Simulation summary

| Formula | Symmetry | System | Functional | Result |
|---|---|---|---|---|
| orthorhombic SrLaIr | Cmcm, orthorhombic | - | DFT (PBEsol) | lowest q = 0 optical phonon frequency ν_opt (minus sign if imaginary) 26.64 1/cm |
| rhombohedral LiK2BiI6 | R3, rhombohedral | - | DFT (PBEsol) | lowest q = 0 optical phonon frequency ν_opt (minus sign if imaginary) 25.67 1/cm; orientationally averaged electronic relative permittivity εr,∞ 4.788; directionally averaged long-wavelength refractive index 2.188; birefringence n∥ − n⊥ relative to the optic axis 0.064 |
| ferroelectric LiNbO3 | R3c | -1% biaxial strain in the (11-20) plane | PET-OMat-S (machine-learned potential) | lowest q = 0 optical phonon frequency ν_opt (minus sign if imaginary) 126.8 1/cm |
| hexagonal Hf2ScN | P6_3/mmc, hexagonal | [11-20] axis strained uniaxially by +2.4% | DFT (PBEsol) | lowest q = 0 optical phonon frequency ν_opt (minus sign if imaginary) 36.38 1/cm |